First-principles data

transition-state theory on optB88-vdW//r²SCAN+rVV10 predicts that the reaction [C4H9S]* + InMe3 → Me* + [C4H9S]InMe2 (InMe3 = trimethylindium) at a full inhibitor layer of butanethiol (bound by BuSH + OH* → C4H9S* + H2O; 3.3 per nm²) on amorphous HfO<sub>2</sub> with 6.7×10¹⁴ OH/cm² (1.19 nm² cell, gas at 10 Pa) (remark: not checked against measurements; from a constrained structure, not a true saddle; one patch of a glass that a learned potential made; the products lie above the transition state; the separated products may be too high; with estimated vibrations) has a log10 of the site-normalised net rate (s⁻¹) at 150 °C, parallel reactions not considered of -3.4, a log10 of the site-normalised net rate (s⁻¹) at 250 °C, parallel reactions not considered of -1.8 and a log10 of the site-normalised net rate (s⁻¹) at 350 °C, parallel reactions not considered of -1.3.

transition-state theory on rev-vdW-DF2//r²SCAN+rVV10 gives MoF6 adsorbed on a full inhibitor layer of aniline (bound by aniline → C6H6N* + ½ H2; 2.7 per nm²) on clean W(110) surface (1.48 nm² cell, gas at 10 Pa) (remark: not checked against measurements; with estimated vibrations) a log10 of the fractional coverage of physisorbed or chemisorbed intact molecules in equilibrium with the gas at 400 °C, not counting reactions of -0.1.

transition-state theory on r²SCAN+rVV10 gives the reaction [C2H3O2]* + Ru(acac)2(CO)2 → [C2H3O2]Ru(acac)2(CO)* + CO (Ru(acac)2(CO)2 = bis(acetylacetonato)dicarbonylruthenium) at a full inhibitor layer of acetic acid (bound by AcOH → C2H3O2* + ½ H2; 7.6 per nm²) on clean Ru(0001) surface (1.57 nm² cell, gas at 10 Pa) (remark: not checked against measurements; with estimated vibrations) an E<sub>a</sub> for desorption of the gaseous product (Arrhenius, 250 °C) of 0.39 eV, a log10 of the prefactor of desorption of the gaseous product in s⁻¹ at 250 °C of 15.4 and a 250 °C desorption rate constant of the gaseous product, as log10(k/s⁻¹) of 11.7.

rev-vdW-DF2//r²SCAN+rVV10 gives the reaction Mo(CO)6 → Mo(CO)5* + CO on alpha-cristobalite SiO<sub>2</sub>(101) with 4.9 surface OCH<sub>3</sub> sites/nm² (1.63 nm² cell) (remark: not checked against measurements) a ΔE<sub>rxn</sub> (separated reactants → adsorbed products) of 0.82 eV, a ΔE, separated reactants → separated products of 0.87 eV and an energy of desorption of the volatile product of 0.05 eV.

transition-state theory on optB88-vdW//r²SCAN+rVV10 predicts that the reaction [C5H4N]* + Ru(tmm)(CO)3 → [C5H4N]Ru(tmm)(CO)2* + CO (Ru(tmm)(CO)3 = tricarbonyl(trimethylenemethane)ruthenium) at a full inhibitor layer of pyridine (bound by pyridine → C5H4N* + ½ H2; 4.7 per nm²), less one molecule per cell, on bare Cu(111) (1.48 nm² cell, gas at 10 Pa) (remark: not checked against measurements; from a constrained structure, not a true saddle; with estimated vibrations) has a log10 of the forward rate constant from the adsorbed state (s⁻¹) at 250 °C of -17.6.

HSE06-D3(BJ)//r²SCAN+rVV10 predicts that the reaction MoCl5 → MoCl4* + Cl* at a full inhibitor layer of phenylphosphonic acid (bound by PhPO3H2 + OH* → PC6H6O3* + H2O; 3.6 per nm²), less one molecule per cell, on amorphous Al<sub>2</sub>O<sub>3</sub> with 7.2×10¹⁴ OH/cm² (1.11 nm² cell) (remark: not checked against measurements; an unconfirmed saddle; one patch of a glass that a learned potential made; the reference layer relaxed to a lower form; the slab has a lower form) has a TS energy relative to separated reactants of 0.78 eV, an E<sub>TS</sub> − E<sub>IS</sub>, with the adsorbed state as initial state (IS) of 2.03 eV and a change in transition-state energy due to the inhibitor (inhibited − uninhibited, most favorable site on each) of 2.74 eV.

optB88-vdW//r²SCAN+rVV10 gives the reaction MoCl5 → MoCl4* + Cl* at a full inhibitor layer of acetone (bound by acetone → C3H5O* + ½ H2; 3.4 per nm²), less one molecule per cell, on bare TiN(100) surface (1.78 nm² cell) (remark: not checked against measurements; from a constrained structure, not a true saddle) a TS energy relative to separated reactants of -2.92 eV, an E<sub>TS</sub> − E<sub>IS</sub>, with the adsorbed state as initial state (IS) of 0.88 eV and a change in transition-state energy due to the inhibitor (inhibited − uninhibited, most favorable site on each) of 2.15 eV.

optB88-vdW//r²SCAN+rVV10 gives the reaction HfCp(NMe2)3 → Hf(C5H5)(NMe2)2* + NMe2* (HfCp(NMe2)3 = (cyclopentadienyl)tris(dimethylamido)hafnium) on OH-covered wurtzite CoO(0001) (5.7 bridging OH/nm²) as a model for the native oxide on Co (1.40 nm² cell) (remark: r2SCAN+rVV10 missed its lab check on barriers; a lower path may exist; this method nearly closes the oxide's gap) a TS energy relative to separated reactants of -1.38 eV.

optB88-vdW//r²SCAN+rVV10 gives the reaction EtOH → OEt* + H* (by O-H scission, with the H going to the surface's N; EtOH = ethanol) on distorted bare cubic TaN(100) surface (1.54 nm² cell) (remark: not checked against measurements; a structure isn't fully relaxed; its electronic state is in doubt; the ideal slab's distortion is peculiar to this cell) a ΔE<sub>rxn</sub> (separated reactants → adsorbed products) of -1.76 eV.

optB88-vdW//r²SCAN+rVV10 gives the reaction N-H* + Cu(dmap)2 → N-Cu(dmap)* + Hdmap (Cu(dmap)2 = bis(1-dimethylamino-2-propoxo)copper) on a-Si<sub>3</sub>N<sub>4</sub> surface bearing 4.3 NH<sub>2</sub> groups and 4.3 NH groups per nm² (2.33 nm² cell) (remark: not checked against measurements; its edge-sharing tetrahedra may be unusually reactive; one patch of a glass that a learned potential made; the slab has a lower form) a ΔE<sub>rxn</sub> (separated reactants → adsorbed products) of -1.03 eV, a ΔE, separated reactants → separated products of 0.16 eV and an energy of desorption of the volatile product of 1.20 eV.

r²SCAN+rVV10 gives the reaction HfCp(NMe2)3 → C11H22HfN3* + H* (by C-H scission; HfCp(NMe2)3 = (cyclopentadienyl)tris(dimethylamido)hafnium) on bare NiAl(110) surface (0.92 nm² cell) (remark: not checked against measurements) a ΔE, separated reactants → adsorbed products, annealed surface of -1.11 eV.

rev-vdW-DF2//r²SCAN+rVV10 predicts that H2 adsorbed on a full inhibitor layer of butanoic acid (bound by nPrCOOH → C4H7O* + O* + ½ H2; 3.9 per nm²) on bare Mo(110) (1.54 nm² cell) (remark: r2SCAN+rVV10 missed its lab check on layers' densities and losses) has a molecular adsorption energy (negative if bound) of 0.05 eV.

optB88-vdW//r²SCAN+rVV10 gives the reaction HfCpCl3 → Hf(C5H5)Cl2* + Cl* (HfCpCl3 = trichloro(cyclopentadienyl)hafnium) on clean Co(0001) surface (0.84 nm² cell) (remark: r2SCAN+rVV10 missed its lab check on barriers) an E<sub>TS</sub> − E<sub>IS</sub>, with the adsorbed state as initial state (IS) of 0.00 eV and a TS energy relative to separated reactants of -1.71 eV.